{"compound": "FePd7", "space_group": "Fm-3m, no. 225", "method": "r2SCAN meta-GGA", "first-neighbor distance r(Fe–Pd) [Å]": 2.75, "nearest-neighbour Pd–Pd distance [Å]": 2.75}
{"compound": "V5W3", "space_group": "Cmmm", "method": "r2SCAN meta-GGA", "ρλ along the worst axis [×10⁻¹⁶ Ω m²]": 6.03}
{"compound": "La6MgGe2Se14", "space_group": "P3", "method": "r2SCAN+rVV10", "dE_g/dP [meV/GPa]": -36.2, "theoretical hydrostatic deformation potential of the gap (dE_g/dlnV) [eV]": 2.07, "theoretical change in the smallest direct energy gap per unit volumetric strain [eV]": 1.29, "K [GPa]": 57.3}
{"compound": "Ba2AgAu4In3", "space_group": "P-4m2, no. 115", "method": "r2SCAN meta-GGA", "absorptive part of the interband relative permittivity at 3 eV": 4.5, "absorptive part of the interband relative permittivity at 5 eV": 5.9}
{"compound": "Cs(NH3)OH", "space_group": "P2_1/c, no. 14", "method": "r2SCAN+rVV10 shifted to the HSE06 gap", "long-wavelength refractive index": 1.64, "ε∞": 2.69, "index of refraction at 589 nm": 1.66, "birefringence in the long-wavelength limit": 0.006, "optical anisotropy Δn (589 nm)": 0.005, "Abbe value": 54}
{"compound": "Lu2Ru3Si5", "space_group": "P4/mnc, no. 128", "method": "r2SCAN meta-GGA", "ρλ along the worst axis [×10⁻¹⁶ Ω m²]": 71.8}
{"compound": "Y2MgSnN", "space_group": "P4/mmm, no. 123", "method": "r2SCAN meta-GGA", "theoretical band gap with SOC [eV]": 0.00}
{"compound": "RbBaInP2", "space_group": "C2/m, no. 12", "method": "r2SCAN+rVV10", "volume per atom [Å^3/atom]": 33}
{"compound": "AlB2-type MgB2", "space_group": "P6/mmm", "method": "r2SCAN meta-GGA", "mean Mg Bader volume [Å3]": 4.9, "mean B Bader volume [Å3]": 11.8}
{"compound": "ThInH", "space_group": "Cmcm, no. 63", "method": "r2SCAN meta-GGA", "per-atom electron population of the occupied In(5p) states": 2.1, "In 5p-band center vs. EF (occupied states) [eV]": -2.30, "per-atom electron population of the occupied H(1s) states": 1.0, "H 1s-band center vs. EF (occupied states) [eV]": -5.29}
{"compound": "Pd2ZrGe", "space_group": "Cmcm, no. 63", "method": "r2SCAN meta-GGA", "abs(CQ) for Zr [MHz]": 13.2, "position of the highest-frequency peak in the zirconium NQR spectrum [MHz]": 3.84, "principal component of the electric field gradient at the germanium site [×10²¹ V/m²]": -2.60, "EFG asymmetry parameter η at the Ge site": 0.66, "abs(CQ) for Ge [MHz]": 12.3, "position of the highest-frequency peak in the germanium NQR spectrum [MHz]": 1.98}
{"compound": "C4H7CdIN2OS2", "space_group": "P21/c", "method": "r2SCAN+rVV10", "11 component of the elastic stiffness tensor in Voigt notation [GPa]": 22.1, "12 component of the elastic stiffness tensor in Voigt notation [GPa]": 11.1, "13 component of the elastic stiffness tensor in Voigt notation [GPa]": 9.1, "22 component of the elastic stiffness tensor in Voigt notation [GPa]": 26.8, "23 component of the elastic stiffness tensor in Voigt notation [GPa]": 9.6, "33 component of the elastic stiffness tensor in Voigt notation [GPa]": 21.4}
{"compound": "Zr3Co8Au", "space_group": "P3m1, no. 156", "method": "r2SCAN meta-GGA", "net magnetic moment μ [μ_B/atom]": 0.9}
{"compound": "YIn5", "space_group": "Cmmm, no. 65", "method": "r2SCAN meta-GGA", "absorptive part of the interband relative permittivity at 3 eV": 12, "absorptive part of the interband relative permittivity at 5 eV": 3.5}
{"compound": "ScPd6Al5", "space_group": "Cmmm, no. 65", "method": "r2SCAN meta-GGA", "electronic density of states at the Fermi level N(EF) [per eV per atom]": 0.34}
{"compound": "köttigite (Zn3(AsO4)2·8H2O)", "method": "r2SCAN+rVV10", "heat of formation [eV/atom]": -1.3}
{"compound": "magnesium nitride (Mg3N2)", "space_group": "R-3c, no. 167", "method": "r2SCAN meta-GGA", "mean atoms-in-molecules (AIM) charge on Mg [e]": 1.67, "mean atoms-in-molecules (AIM) charge on N [e]": -2.50}
{"compound": "Fr2In4O7", "space_group": "P-31m, no. 162", "method": "r2SCAN meta-GGA", "mean Fr Bader volume [Å3]": 30.3, "mean In Bader volume [Å3]": 13.3, "mean O Bader volume [Å3]": 14.8}
{"compound": "Li3Zn2", "space_group": "R-3m, no. 166", "method": "r2SCAN meta-GGA", "unscreened Drude ħω_p [eV]": 6.50, "minimum unscreened plasma energy over polarizations [eV]": 4.59, "first (lowest) plasmon energy [eV]": 3.18, "width Δ(ħω) of the transparency band above the plasmon [eV]": 0.00, "plasmonic FOM (−Re ε/Im ε) at 633 nm": 2.1, "solar absorptance of an opaque sample [%]": 23}
{"compound": "C36 Laves phase TiCr2", "method": "r2SCAN meta-GGA", "real part ε1 of the complex permittivity for 633 nm light": -4.1, "absorptive part ε2 of the complex permittivity for 633 nm light": 38}
{"compound": "LiNp2Cl11", "space_group": "Ibam, no. 72", "method": "r2SCAN+rVV10", "volume per atom [Å^3/atom]": 33}
{"compound": "CoRh2TiO6", "space_group": "R3, no. 146", "method": "r2SCAN+U", "per-atom electron population of the occupied Co(3d) states": 7.2, "DOS-weighted average of E − E_VBM over occupied Co 3d states [eV]": -3.13, "per-atom electron population of the occupied Rh(4d) states": 7.3, "DOS-weighted average of E − E_VBM over occupied Rh 4d states [eV]": -2.49, "per-atom electron population of the occupied Ti(3d) states": 1.9, "DOS-weighted average of E − E_VBM over occupied Ti 3d states [eV]": -4.55}
{"compound": "Tl2Ni(SeO4)2·6H2O", "space_group": "P2_1/c, no. 14", "method": "r2SCAN+U shifted to the HSE06 gap", "direct-transition absorption onset at α = 1 × 10⁴ cm⁻¹ [eV]": 5.53, "theoretical excess of the optical onset over the energy gap [eV]": 0.21, "direct-transition absorption onset at α = 10 × 10⁴ cm⁻¹ [eV]": 5.78, "absorption coefficient at 589 nm from direct transitions [per μm]": 0.00, "maximum theoretical PV efficiency for a 0.5-micrometer-thick absorber (direct absorption only) [%]": 0.0}
{"compound": "C15 LaNi2", "method": "r2SCAN meta-GGA", "principal component of the electric field gradient at the lanthanum site [×10²¹ V/m²]": 0.00, "principal component of the electric field gradient at the nickel site [×10²¹ V/m²]": -3.01, "EFG asymmetry parameter η at the Ni site": 0.00, "abs(CQ) for Ni [MHz]": 11.8, "position of the highest-frequency peak in the nickel NQR spectrum [MHz]": 5.89}
{"compound": "Na4Ce3ThS8", "space_group": "R-3m", "method": "HSE06 hybrid DFT", "theoretical energy band gap [eV]": 0.0}
{"compound": "Na3H2I", "space_group": "Immm, no. 71", "method": "r2SCAN meta-GGA", "energy above hull (E_hull) [meV atom⁻¹]": 23, "cohesion energy [eV/atom]": 2.19, "crystal density [g cm⁻³]": 2.69, "SOC-corrected formation energy [eV/atom]": -0.658}
{"compound": "SrNi2P4", "space_group": "I4/mmm", "method": "r2SCAN meta-GGA", "mean Sr Bader volume [Å3]": 18.2, "mean Ni Bader volume [Å3]": 13.4, "mean P Bader volume [Å3]": 18.3}
{"compound": "La2Ag3Ga5", "space_group": "Ibam, no. 72", "method": "r2SCAN meta-GGA", "principal component of the electric field gradient at the lanthanum site [×10²¹ V/m²]": 4.17, "EFG asymmetry parameter η at the La site": 0.04, "abs(CQ) for La [MHz]": 20.8, "position of the highest-frequency peak in the lanthanum NQR spectrum [MHz]": 4.45}
{"compound": "Zr3TiRu4", "space_group": "Pmmm", "method": "r2SCAN meta-GGA", "theoretical energy band gap [eV]": 0.0}
{"compound": "titanium disulfate (Ti(SO4)2)", "space_group": "R3, no. 146", "method": "r2SCAN meta-GGA", "mh (∥ ab) [m_e]": 31, "hole mass parallel to the c-axis [m_e]": 14}
{"compound": "Ba2Pt6GaSb", "space_group": "C2/m, no. 12", "method": "r2SCAN meta-GGA", "46 component of the elastic stiffness tensor in Voigt notation [GPa]": -6.2}
{"compound": "CaNiSn", "space_group": "C2/m", "method": "r2SCAN meta-GGA", "ρλ along the worst axis [×10⁻¹⁶ Ω m²]": 27.7}